SrFe2O4 (Imma) | DFT (r2SCAN) (remark: doubtful) | hole conductivity effective mass (directional harmonic mean): 0.803 m₀
LaFe2Ga (P63/mmc) | PET-OMat-S (machine-learned potential) (remark: without LO-TO splitting) | highest-frequency Γ mode without LO–TO splitting: 278 cm^-1
Ti2N2S (Cmc21), +2% [001] uniaxial strain | DFT (r2SCAN) (remark: without LO-TO splitting) | highest-frequency Γ mode without LO–TO splitting: 784 cm^-1
NiRu3Co2 (Amm2) | DFT (r2SCAN) | net spin moment: 0.65 μ_B/atom
AgZnGaS3 (Cm), under biaxial strain of -1% in the (001) plane | hybrid DFT (HSE06) (remark: doubtful) | hole conductivity effective mass (directional harmonic mean): 1.028 m₀
CaCdPH (P63mc), +2% (0001) biaxial strain, out-of-plane dimension fixed | DD-RSH-CAM | computed band gap E_g: 2.06 eV
praseodymium gallate (Pm-3m) | DFT (r2SCAN) | reflectance R at λ = 589 nm: 14.47 % | refractive index at a wavelength of 589 nm: 2.225 | imaginary refractive index (589 nm): 0.078 | refractive index at a wavelength of 193 nm: 2.591 | imaginary refractive index (193 nm): 0.704
BaCaSnBiO6 (F-43m), at a pressure of 3 GPa | DFT (PBEsol) | DOS within ~0.2 eV of E_F: 0.106 states/eV per atom